Calculated properties

Task: estimate the ωB97X-D3(BJ) result for gaseous AsO2(OH)⁻ (doublet, anion of: hydroxodioxoarsenic).
Answer: highest spin population (Hirshfeld) on one monatomic O ligand of the As center 0.26 and Hirshfeld spin population on the hydroxo ligand 0.09